Crystal	Symmetry	Case	Method	Remark	Site energy (0.9 Å from the fault's middle towards the cation face, in hexagonal stacking) [eV]	Site energy (1.6 Å from the fault's middle towards the anion face, in cubic stacking) [eV]
SiC (silicon carbide)	P6_3mc, no. 186	Ge_C at the (4,4) quadruple Shockley stacking fault (4SSF) on (0001), 4H polytype, Zhdanov numbers counted towards the Si face, charge 0, relative to its cubic site in the bulk	PBEsol on rescaled r2SCAN geometries (VASP)	not checked against measurements	-0.003	0.009